According to r2SCAN on HSE06 geometries, V(O)-V(Zr) in monoclinic zirconium dioxide [P2_1/c] (charge -3, spin 1/2, on the O site with 3 Zr at a mean 2.09 Å, about C1 symmetry, nucleus: Zr with 6 O at 2.05 to 2.27 Å, 3.43 Å from the atom with the most spin) (remark: not checked against measurements) has a ⁹¹Zr quadrupole coupling constant CQ of -49.8 MHz.